When gaseous LaCl3(thf) (name: trichloro(tetrahydrofuran)lanthanum) is calculated with PBE0-D3(BJ)//ωB97X-D3(BJ) (remark: not checked against measurements), the IP_vert is 10.01 eV, the ionization energy (adiabatic) is 9.27 eV, the adiabatic electron affinity EA_ad is 0.57 eV and the anion vertical electron detachment energy (VEDE) is 1.14 eV.
We ran PBEsol on r2SCAN geometries on an extra Ta atom in amorphous Ta36Si14N50 (relaxed from the largest voids, mean over sites) (remark: not checked against measurements; a learned potential made the glass; an estimate, as the glass settled further at some sites; the glass settled further at some sites) and found that its solution energy relative to bulk Ta is -0.75 eV.
When a Sb atom (in C3H9ClSbSiTe; bonded to Cl and Te, and to O of the surface) of the adsorbed product of the step O-SbCl2* + Te(SiMe3)2 → O-SbCl(Te(SiMe3))* + SiMe3Cl (earlier: SbCl3 binds at O-H and loses Cl as HCl) on α-cristobalite SiO2(101) with 4.9 single silanols per nm² (coverage 0.61 per nm²) is calculated with r2SCAN on r2SCAN+rVV10 geometries (remark: the product may have lower forms; less sure, as electrons probably drifted into a level that the hole pulls down), the Bader atomic charge q(Sb) in the core-hole final state, hole charge counted is 1.60 e and the core-hole-induced increase in the adsorbate's Bader electron count (overestimates CT) is 0.22.
When Si [P63/mmc] (hexagonal-diamond structure, in shear on (10-10) along [-12-10], other stresses relaxed) is calculated with r2SCAN, the true shear stress τ at γ = 21% is 10.8 GPa, the true shear stress τ at γ = 24.5% is 11.2 GPa, the true shear stress τ at γ = 28% is 11.1 GPa and the true shear stress τ at γ = 31.5% is 10.3 GPa.
We ran DD-r2SCAN on a defect pair of substitutional C on the O site and H at an interstitial site in α-Al2O3 [R-3c] (total magnetic moment 0 μB for q = +3 and 1 μB for q = +2, metastable configuration at q = +2) (remark: it has rearranged away from the named sites; one charge is never the lowest (negative U)) and found that its configuration coordinate displacement ΔQ for the +3/+2 transition is 3.51 amu^½ Å and its largest single-atom relaxation between charge states +3 and +2 is 0.66 Å.
We ran HSE06 on r2SCAN geometries on an O atom (bonded to 3 In and 1 Ga at 2.08 to 2.41 Å) in amorphous InGaZnO_x (In/Ga/Zn molar ratio 3/1/1) (quenched sample no. 7, free of defects) (remark: such values missed their lab check; a learned potential made the glass) and found that its ¹⁷O quadrupolar coupling constant C_Q is 0.84 MHz.
We ran r2SCAN on a Ga atom (bonded to 5 O; 3.97 Å from the defect) at interstitial H (charge -1; as H on metal; nearest metals Ga at 1.6 Å, In at 1.9 Å, Ga at 2.9 Å, Ga at 3.3 Å and In at 3.6 Å) in a-In-Ga-O (cation ratio In:Ga = 1:2) (remark: such values missed their lab check; a learned potential made the glass; usually not the lowest form at this charge) and found that its ⁷¹Ga quadrupolar coupling constant C_Q is 12.8 MHz and its asymmetry ηQ of the quadrupole coupling tensor is 0.49.
When N on O's site in HfZrO4 [Pc] (on the O site with 2 Hf + 1 Zr neighbours at a mean 2.11 Å, net spin 1 μB at charge 0 and 0 μB at charge -1, in a metastable form at charge -1) is calculated with HISS (remark: one charge is never the lowest (negative U); such values missed their lab check), the vertical transition energy for radiative electron capture, initial charge state 0 is 2.21 eV and the vertical photoionisation energy for electron release from charge state -1 is 4.87 eV.